CoPdB$_2$ (P2$_1$/c, no. 14), 2 + 2 superlattice
functional: PBEsol
avg. distance from Co to its 7 NNs: 2.183 Å
avg. distance from Pd to its 7 NNs: 2.267 Å